{"formula": "hydroxylated α-cristobalite SiO2(101) (single silanols, 4.9 OH/nm²)", "case": "reaction O-H* + GeCl4 + MeNH2 → O-GeCl3* + MeNH2·HCl (first ligand exchange), 1.63 nm² cell", "xc": "transition-state theory on HSE06-D3(BJ)//r2SCAN+rVV10", "remark": "r2SCAN+rVV10 missed its lab check on barriers; the products lie above the transition state", "common logarithm of the rate coefficient in s⁻¹ for reaction from the adsorbed state at T = 100 °C": 6.3, "common logarithm of the rate coefficient in s⁻¹ for reaction from the adsorbed state at T = 200 °C": 7.4, "common logarithm of the rate coefficient in s⁻¹ for reaction from the adsorbed state at T = 300 °C": 8.1, "common logarithm of the rate coefficient in s⁻¹ for reaction from the adsorbed state at T = 400 °C": 8.6}